DFT-r2SCAN predicts that Sr2AuGe [P21/m] has a theoretical energy gap of 0.00 eV.

DFT-HSE06 predicts that Cu4PdS4 [I-42m] has a theoretical energy gap of 0.00 eV.

DFT-HSE06 predicts that Co5CrO12 [P-1] has a theoretical energy gap of 2.16 eV.

DFT-HSE06 gives Ba3LaY2Cu6O14 [Fmm2] a theoretical energy gap of 0.18 eV.

DFT-r2SCAN gives ScMoMn4 [F-43m] a theoretical energy gap of 0.00 eV.

DFT-HSE06 gives HgCd3Te4 [P-43m] a theoretical energy gap of 1.12 eV. In experiments on Cd0.75Hg0.25Te (alloy, F-43m), the optical gap is 1.03 eV (film, electrodeposited, annealed at 300 C, optical absorption).

r2SCAN+rVV10 gives CsPuVS4 [P2_1/m] a theoretical energy gap of 0.00 eV.

r2SCAN+U predicts that LiTl4Ni4O12 [P1] has a theoretical energy gap of 0.21 eV.

DFT-HSE06 gives C5HF4N [Pnma] a theoretical energy gap of 4.89 eV.

DFT-HSE06 gives Fr2TbAgBr6 [Fm-3m] (remark: 4f levels left out) a theoretical energy gap of 4.52 eV.

GW (G0W0 from r2SCAN) predicts that spinel MgRh2O4 [Fd-3m] has a theoretical energy gap of 2.86 eV.

DFT-HSE06 predicts that Eu3S4 [I-43d] has a theoretical energy gap of 0.00 eV. As measured, it has an optical gap of 1.7 eV (Th3P4 type, optical absorption edge).

DFT-r2SCAN gives Ta3NiAl2N [Fd-3m] a theoretical energy gap of 0.00 eV.

r2SCAN+U predicts that Cs3MoF7 [P4/mbm] has a theoretical energy gap of 2.01 eV.

DFT-r2SCAN predicts that FeZn8 [I4/mmm] has a theoretical energy gap of 0.00 eV.

DFT-HSE06 predicts that C10H16B2N2O2 [C2/c] has a theoretical energy gap of 4.49 eV.